Within ωB97X-D3(BJ), the gas-phase protolysis Co(EtCp)2 + HCl → Co(EtCp)Cl + EtCpH (EtCpH: 1-ethylcyclopentadiene) is found to have a Co-Cl distance (new bond in the first product) of 2.13 Å, a Co-Cl Mayer bond order (new bond in the first product) of 1.01, a Hirshfeld charge on the Co in the first product of 0.31 e, a H-C distance (new bond in the second product) of 1.11 Å and a H-C Mayer bond order (new bond in the second product) of 0.92. the transition state for the gas-phase silylation reaction CoCl<sub>2</sub> + SiHCl<sub>3</sub> → Co(SiCl<sub>3</sub>)Cl + HCl (quartet path) was studied in ωB97X-D3(BJ), where its Co-Cl distance (breaking bond) equals 2.41 Å, its Co-Cl Mayer bond order (breaking bond) equals 0.48, its H-Si distance (breaking bond) equals 2.14 Å, its H-Si Mayer bond order (breaking bond) equals 0.19, its Co-Si distance (forming bond) equals 2.39 Å and its Co-Si Mayer bond order (forming bond) equals 0.66. Within ωB97X-D3(BJ), the gas-phase ligand exchange Co(tmeda)Cl2 + SiH3N(CH3)2 → Co(N(CH3)2)(tmeda)Cl + SiH3Cl (tmeda: tetramethylethylenediamine) is found to have a Co-Cl distance (reacting bond in the first reactant) of 2.21 Å, a Co-Cl Mayer bond order (reacting bond in the first reactant) of 0.85, a Hirshfeld charge on the Co in the first reactant of 0.26 e, a Si-N distance (reacting bond in the second reactant) of 1.72 Å, a Si-N Mayer bond order (reacting bond in the second reactant) of 1.11 and a Hirshfeld charge on the Si in the second reactant of 0.34 e.